DFT results

Crystal, Space group, Theory, Remark, Energy of mixing from MgWN2 and ZnWN2 in the P63/mmc structure [meV/atom]
MgZnW2N4, #44, N12, doubtful: it includes the strain energy of another functional's geometry, -1.645